[DFT-r2SCAN] amorphous gallium zinc oxide with an atomic Ga:Zn ratio of 1:2, Zn atom (with a share of the trapped electrons; neighbours O at 2.00, 2.01 and 2.03 Å; nearest metal Zn at 2.53 Å; 4.54 Å from the defect) at interstitial H (charge -1; as a hydroxyl; nearest metals Zn at 2.4 Å, Ga at 2.6 Å, Zn at 2.6 Å, Ga at 2.6 Å and Zn at 3.0 Å) (remark: a learned potential made the glass; metals trap two of the electrons, and in HSE06 such forms are almost never as stable as charge +1): increase in s-electron count within the atomic sphere relative to the same atom without the defect = 0.07
[DFT-r2SCAN] amorphous In-Ga-Zn-O (In:Ga:Zn = 3:1:2), Zn atom (with a share of the trapped electrons; neighbours O at 1.99, 2.01 and 2.08 Å; nearest metal In at 2.69 Å; 1.78 Å from the defect) at an O vacancy holding one H (charge -1; as H on metal; the missing O was bonded to 1 In and 2 Zn; nearest metals Zn at 1.8 Å, In at 1.9 Å, Zn at 1.9 Å, In at 3.1 Å and Ga at 3.5 Å) (remark: a learned potential made the glass; it may ionize in a larger cell; metals trap two of the electrons, and in HSE06 such forms are almost never as stable as charge +1): increase in s-electron count within the atomic sphere relative to the same atom without the defect = 0.05
[DFT-r2SCAN] amorphous indium zinc oxide with an atomic In:Zn ratio of 5:1, In atom (with a share of the trapped electrons; neighbours O at 2.09, 2.10, 2.12 and 2.22 Å; nearest metal In at 2.90 Å; 1.9 Å from the defect) at an O vacancy (charge 0; the missing O was bonded to 4 In; nearest metals In at 1.9 Å, In at 1.9 Å, In at 2.3 Å, In at 2.4 Å and In at 3.8 Å) (remark: a learned potential made the glass; it may ionize in a larger cell): increase in s-electron count within the atomic sphere relative to the same atom without the defect = 0.07
[DFT-r2SCAN] amorphous In-Ga-Zn oxide (In:Ga:Zn = 2:3:1), Ga atom (with a share of the trapped electrons; neighbours O at 1.88, 1.88 and 1.91 Å; nearest metal In at 2.58 Å; 3.11 Å from the defect) at an O vacancy holding one H (charge -1; as H on metal; the missing O was bonded to 3 In; nearest metals In at 1.8 Å, In at 2.3 Å, In at 2.5 Å, Zn at 2.9 Å and Ga at 3.0 Å) (remark: a learned potential made the glass; metals trap two of the electrons, and in HSE06 such forms are almost never as stable as charge +1): increase in s-electron count within the atomic sphere relative to the same atom without the defect = 0.07
[DFT-r2SCAN] amorphous Ga-Zn oxide (Ga:Zn = 5:1), Ga atom (with a share of the trapped electrons; neighbours O at 1.85, 1.91 and 1.97 Å; nearest metal Zn at 2.51 Å; 4.21 Å from the defect) at interstitial H (charge -1; as a hydroxyl; nearest metals Ga at 2.4 Å, Ga at 2.6 Å, Zn at 2.6 Å, Ga at 2.7 Å and Zn at 2.9 Å) (remark: a learned potential made the glass; metals trap two of the electrons; includes a lasting rearrangement of the glass): increase in s-electron count within the atomic sphere relative to the same atom without the defect = 0.11
[DFT-r2SCAN] amorphous indium zinc oxide with an atomic In:Zn ratio of 1:2, Zn atom (with a share of the trapped electrons; neighbours O at 1.97, 1.97 and 2.22 Å; nearest metal Zn at 2.36 Å; 2.2 Å from the defect) at interstitial H (charge -1; as a hydroxyl; nearest metals Zn at 2.2 Å, Zn at 2.5 Å, Zn at 2.6 Å, In at 2.8 Å and In at 2.9 Å) (remark: a learned potential made the glass; it may ionize in a larger cell; metals trap two of the electrons, and in HSE06 such forms are almost never as stable as charge +1): increase in s-electron count within the atomic sphere relative to the same atom without the defect = 0.09
[DFT-r2SCAN] amorphous In-Ga-Zn-O (In:Ga:Zn = 10:1:1), In atom (with a share of the trapped electrons; neighbours O at 2.17, 2.20, 2.25 and 2.27 Å; nearest metal In at 2.98 Å; 1.91 Å from the defect) at an O vacancy holding one H (charge -1; as H on metal; the missing O was bonded to 4 In; nearest metals In at 1.7 Å, In at 1.9 Å, In at 2.6 Å, In at 2.6 Å and In at 4.0 Å) (remark: a learned potential made the glass; it may ionize in a larger cell; metals trap two of the electrons, and in HSE06 such forms are almost never as stable as charge +1): increase in s-electron count within the atomic sphere relative to the same atom without the defect = 0.07
[DFT-r2SCAN] amorphous indium gallium oxide with an atomic In:Ga ratio of 1:1, In atom (with a share of the trapped electrons; neighbours O at 2.05, 2.10 and 2.13 Å; nearest metal In at 2.75 Å; 1.56 Å from the defect) at an O vacancy with one H 2.5 Å away (charge -1; as H on metal; the missing O was bonded to 3 In; the metals nearest to the vacant site are In at 1.6 Å, In at 1.9 Å, In at 2.2 Å, Ga at 3.2 Å and In at 3.5 Å) (remark: a learned potential made the glass; metals trap two of the electrons, and in HSE06 such forms are almost never as stable as charge +1): increase in s-electron count within the atomic sphere relative to the same atom without the defect = 0.15
[DFT-r2SCAN] amorphous In-Ga-Zn-O (In:Ga:Zn = 1:3:2), Zn atom (with a share of the trapped electrons; neighbours O at 1.98, 2.02 and 2.10 Å; nearest metal Ga at 2.47 Å; 1.61 Å from the defect) at an O vacancy with one H 3.9 Å away (charge -1; as H on metal; the missing O was bonded to 1 Ga and 3 Zn; the metals nearest to the vacant site are Ga at 1.6 Å, Zn at 1.6 Å, Ga at 2.0 Å, Ga at 3.2 Å and Ga at 3.3 Å) (remark: a learned potential made the glass; it may ionize in a larger cell; metals trap two of the electrons, and in HSE06 such forms are almost never as stable as charge +1): increase in s-electron count within the atomic sphere relative to the same atom without the defect = 0.08
[DFT-r2SCAN] amorphous gallium zinc oxide with an atomic Ga:Zn ratio of 2:1, Ga atom (with a share of the trapped electrons; neighbours O at 1.87, 1.89 and 1.91 Å; nearest metal Ga at 2.42 Å; 1.74 Å from the defect) at an O vacancy holding one H (charge -1; as H on metal; the missing O was bonded to 3 Ga; nearest metals Ga at 1.5 Å, Ga at 1.7 Å, Ga at 2.1 Å, Zn at 3.6 Å and Ga at 3.6 Å) (remark: a learned potential made the glass; metals trap two of the electrons): increase in s-electron count within the atomic sphere relative to the same atom without the defect = 0.11
[DFT-r2SCAN] amorphous In-Ga-Zn-O (In:Ga:Zn = 1:4:1), In atom (with a share of the trapped electrons; neighbours O at 2.19 and 2.22 Å; nearest metal Ga at 3.28 Å; 2.49 Å from the defect) at an O vacancy holding one H (charge -1; as H on metal; the missing O was bonded to 1 In and 2 Ga; nearest metals Ga at 1.8 Å, Ga at 2.0 Å, In at 2.5 Å, Zn at 3.3 Å and Ga at 3.4 Å) (remark: a learned potential made the glass; it may ionize in a larger cell; metals trap two of the electrons, and in HSE06 such forms are almost never as stable as charge +1): increase in s-electron count within the atomic sphere relative to the same atom without the defect = 0.40